Ti2Ru [I4/mmm] was studied in PBEsol with the coupling to phonons, where its electronic specific heat coefficient γ equals 9.52 mJ/(mol K²).

Pd2Cu3Zn4In [P4/mmm] was studied in r2SCAN meta-GGA, where its enthalpy of formation equals -0.3 eV atom⁻¹.

Within the Bethe-Salpeter equation (on r2SCAN's bands, from G0W0's gap), gallium orthoarsenate (GaAsO4) [C2221] (gap: G0W0) is found to have a calculated lowest dipole-allowed excitonic transition energy (using the G_0W_0 gap) of 6.60 eV.

PtI2Br2 [Cmmm] was studied in HSE06 hybrid DFT, where its calculated smallest valence-to-conduction band separation at the same k-point equals 1.12 eV.

NbSeBr [C2/m] was studied in r2SCAN+D4, where its mass density equals 5.78 g/cm3 and its Fermi-level density of states equals 0.246 per eV per atom.

Sr3As2O3Te3 [R3m] was studied in r2SCAN+rVV10, where its magnetic moment equals 0.0 μ_B/atom.

Within PBE+D3, As3Se4I [R3m] is found to have an enthalpy of formation of -0.1 eV atom⁻¹.

Hg2(CN)Cl [P4mm] was studied in HSE06 hybrid DFT, where its calculated E_g equals 1.9 eV.

TiO(SeO4) [Cc] (window: 700 1400) was studied in r2SCAN+rVV10, where its Raman scattering efficiency of the strongest peak in the 700–1400 cm⁻¹ range equals 273.4 10⁻⁹ per cm and steradian, its combined scattering efficiency of all Raman peaks from 700 to 1400 cm⁻¹ (longitudinal optical phonons omitted) equals 1148.3 10⁻⁹ per cm and steradian, its Raman area ratio A_peak/A_total (strongest peak within 700–1400 cm⁻¹ over full spectrum) equals 6 % and its highest zone-centre vibrational wavenumber excluding the longitudinal-optical (LO) shift equals 1029 1/cm.

Within r2SCAN meta-GGA, chromium monosulfide (CrS) [P42/mmc] is found to have a magnetic moment of 0.0 μ_B/atom.

Within r2SCAN+rVV10, vanadium dioxyfluoride (VO2F) [P21] is found to have a mass density of 3.40 g/cm3, an energy relative to competing phases of 13 meV atom⁻¹ and a cohesive energy of the solid of 5.54 eV atom⁻¹.

Within r2SCAN meta-GGA, GaNbTe [P4/nmm] is found to have a cell volume per atom of 22 Å^3/atom.

Within r2SCAN meta-GGA, Au3Cd [P63/mmc] is found to have an enthalpy of formation of -0.2 eV atom⁻¹.

Within r2SCAN meta-GGA, NaSrSb [P-62m] is found to have a magnetic moment of 0.0 μ_B/atom.

YNbB4 [P6/mmm] was studied in r2SCAN meta-GGA, where its 300 K resistivity of 8-nm-wide square nanowires calculated with the r²SCAN functional equals 21.8 μΩ·cm.

Zr2Te4O11Cl2 [P-1] was studied in r2SCAN+rVV10, where its wavenumber of the lowest optical phonon at the Γ point equals 44 1/cm, its maximum zone-center phonon frequency with LO-TO splitting equals 947 1/cm and its smallest principal static dielectric constant equals 11.66.